Q: What does PET-OMat-S (machine-learned potential) give for TaNbMo8 (Cmmm)?
A: The bulk modulus is 237 GPa.

Task: estimate the PET-OMat-S (machine-learned potential) result for GaAlB2As4 (Pm).
Answer: bulk modulus 83 GPa